First-principles data

rock-salt InAs (Fm-3m); revPBE+D3(BJ); D(E) averaged from about 0.2 eV below to about 0.2 eV above E$_{F}$: 0.547 states/eV per atom; mean magnitude of the group velocity on the Fermi surface: 8.372 10⁵ m/s; Hill shear modulus: 32.10 GPa; Hill-averaged Young's modulus: 84.12 GPa; elastic stiffness constant C$_{11}$: 166.5 GPa; elastic stiffness constant C$_{12}$: 27.62 GPa; vs experiment: InAs (F-43m): shear modulus 28 GPa, Young's modulus 74 GPa
tetragonal KAu$_{2}$BN$_{2}$ (No. 139); PBE+D3 (remark: doubtful: it includes the strain energy of another functional's geometry); formation enthalpy: 0.39 eV atom⁻¹
Ge2Sn (P3m1), -2.25% biaxial strain in the (0001) plane; PBE; cell length a: 4.169 angstrom; unit-cell edge length c: 21.47 angstrom; mass per unit volume: 5.424 g/cm3; nearest-neighbor distance averaged over all atoms: 2.576 angstrom; smallest first-neighbour distance of germanium: 2.520 angstrom; maximum distance from Ge to its first-shell neighbors: 2.696 angstrom
HfNbSiGeO8 (I-4m2); MACE-MPA-0 (machine-learned potential); formation enthalpy: -2.74 eV atom⁻¹